Computed values

When a neutral native In interstitial in In4Se3S (Imm2) (supercell size: 32 atoms) is calculated with r2SCAN+D3(BJ), the calculated gap between filled and empty levels is 0.000 eV.